DFT results

compound; system; functional; remark; adsorption energy of the reacted state relative to the gas-phase molecule (negative if exothermic) [eV]
Hf(OiPr)4 adsorbed on α-cristobalite SiO2(101) with 4.9 single silanols per nm²; coverage 0.61 per nm², reacted: HfC12H29O4 (with H from the surface, on O); rev-vdW-DF2//r2SCAN+rVV10; "the same calculation in r2SCAN+rVV10 missed its lab check; counts from the monomer, though the vapour can be largely dimers; other products may be lower"; -1.98
BF3 on an unpassivated Si(100) wafer surface, p(2×2) with buckled dimers; coverage 0.85 per nm², reacted: split into BF2 (on Si) and F (on Si), 1 B-F bond opened; HSE06-D3//r2SCAN+rVV10; "the same calculation in r2SCAN+rVV10 missed its lab check; other products may be lower"; -1.55
AlCl3 adsorbed on the fluorinated wurtzite ZnO(10-10) surface with a surface F density of 11.9 nm⁻²; coverage 0.75 per nm², reacted: split into AlCl2 (on F and O) and Cl (on Zn), 1 Al-Cl bond opened; r2SCAN+rVV10; "not checked against measurements; counts from the monomer, though the vapour can be largely dimers; the surface is metastable, as it has a lower form; other products may be lower"; -3.04
TiCl4 on an initially clean (100) surface of Si0.5Ge0.5 with tilted (buckled) dimers in a p(2×2) arrangement; coverage 0.82 per nm², reacted: split into TiCl3 (on Ge and Si) and Cl (on Si), 1 Ti-Cl bond opened; HSE06-D3//r2SCAN+rVV10; "the same calculation in r2SCAN+rVV10 missed its lab check; one random arrangement of the alloy; other products may be lower"; -2.32
HF on hydroxylated α-Al2O3(0001) (5.1 terminal OH, 5.1 bridging OH per nm²); coverage 0.73 per nm², reacted: split into F (on Al) and OH2 (with OH from the surface, unbound), 1 F-H bond opened; rev-vdW-DF2//r2SCAN+rVV10; "not checked against measurements; other products may be lower"; -1.36
B2H6 on a (2×2)-O overlayer at hcp hollows on Ru(0001), θ_O = 1/4 ML; coverage 0.99 per nm², reacted: split into B2H5 (on Ru) and H (on Ru), 2 B-H bonds opened; RPBE; "not checked against measurements; other products may be lower"; -0.72
2,2,6,6-tetramethyl-3,5-heptanedione (enol) adsorbed on hydroxylated monoclinic HfO2(-111), with 2.3 terminal OH and 2.3 bridging OH per nm²; coverage 0.57 per nm², reacted: split into C11H19O2 (on Hf) and H (on O), 1 O-H bond opened; ωB97M-V//r2SCAN+rVV10; "not checked against measurements; other products may be lower"; -2.21
HF/β-Si3N4(10-10) (clean surface); coverage 0.76 per nm², reacted: split into F (on Si) and H (on N), 1 F-H bond opened; r2SCAN+rVV10; "not checked against measurements; other products may be lower"; -4.78
SiH2(NEt2)2 adsorbed on bare W(110); coverage 0.67 per nm², reacted: split into SiC8H21N2 (on W) and H (on W), 1 C-H bond opened; rev-vdW-DF2; "the same calculation in r2SCAN+rVV10 missed its lab check; other products may be lower"; -3.74
ZrCl4 on pristine rutile-type TiO2(110); coverage 0.87 per nm², reacted: split into ZrCl3 (on O and Ti) and Cl (on Ti), 1 Zr-Cl bond opened; ωB97M-V//r2SCAN+rVV10; "not checked against measurements; depends on the slab's thickness; other products may be lower"; -3.28
ClF3 adsorbed on 4H-SiC(0001), with one H on each top Si atom; coverage 1.02 per nm², reacted: split into FCl (unbound) and 2 × F (on Si), 2 Cl-F bonds opened; HSE06-D3//r2SCAN+rVV10; "not checked against measurements; other products may be lower"; -6.94
CH2 on an unpassivated Ge(100) wafer surface, p(2×2) with buckled dimers; coverage 0.78 per nm², reacted: its C on 2 Ge, inserted into a surface bond, and in the surface 1 Ge-Ge bond opened; ωB97M-V//r2SCAN+rVV10; "the same calculation in r2SCAN+rVV10 missed its lab check; other products may be lower"; -4.25
CF2 adsorbed on GaN(0001), with NH2 on three in four of the top Ga atoms and NH3 on the rest; coverage 0.95 per nm², reacted: CHF2 (with H from the surface, on N); RPBE-D3//r2SCAN+rVV10; "not checked against measurements; the slab has an unscreened polarization field; other products may be lower"; -2.40
GeCl4 on an otherwise clean Ir(111) surface; coverage 0.98 per nm², reacted: split into GeCl3 (on Ir) and Cl (on Ir), 1 Ge-Cl bond opened; r2SCAN+rVV10; "this method missed its lab check; other products may be lower"; -2.82
SiHMe3 adsorbed on fluorinated β-Ga2O3(010), with 2.9 terminal F and 8.7 bridging F per nm²; coverage 0.73 per nm², reacted: split into SiC3H9 (on F) and H (on Ga), 1 Si-H bond opened; ωB97M-V//r2SCAN+rVV10; "not checked against measurements; the surface is metastable, as it has a lower form; other products may be lower"; -2.04
AlMe3 adsorbed on bare θ-TaN(0001), ending in Ta; coverage 1.12 per nm², reacted: split into AlC3H8 (on Ta) and H (on Ta), 1 C-H bond opened; rev-vdW-DF2; "the same calculation in r2SCAN+rVV10 missed its lab check; counts from the monomer, though the vapour can be largely dimers; the surface is metastable, as it has a lower form; other products may be lower"; -4.03
H2 adsorbed at the bare (10-10) facet of AlN; coverage 1.08 per nm², reacted: split into H (on N) and H (on Al), 1 H-H bond opened; rev-vdW-DF2//r2SCAN+rVV10; "not checked against measurements; other products may be lower"; -1.25
H2S on pristine TiN(111) with an outermost Ti layer; coverage 1.08 per nm², reacted: split into S (on Ti) and 2 × H (on Ti), 2 S-H bonds opened; RPBE; "the same calculation in r2SCAN+rVV10 missed its lab check; the slab's magnetism is unchecked; other products may be lower"; -5.43
EtSH adsorbed on fluorinated bixbyite Y2O3(111), with 3.1 bridging F per nm²; coverage 0.52 per nm², reacted: split into C2H5S (on Y) and H (on O), 1 S-H bond opened; rev-vdW-DF2//r2SCAN+rVV10; "not checked against measurements; other products may be lower"; -1.67
NF3 adsorbed on the hydroxylated monoclinic ZrO2 (-111) surface (4.5 bridging OH/nm²); coverage 0.75 per nm², reacted: split into NO (with O from the surface, unbound) and 3 × F (on Zr), 3 F-N bonds opened; ωB97M-V//r2SCAN+rVV10; "not checked against measurements; other products may be lower"; -5.42
H2O/GaAs(110)-(OH,H) with one OH on every top Ga and one H on every top As; coverage 0.74 per nm², reacted: split into OH2 (with H from the surface, unbound) and H (on O), 1 O-H bond opened; r2SCAN+rVV10; "not checked against measurements; the surface is metastable, as it has a lower form; other products may be lower"; -1.12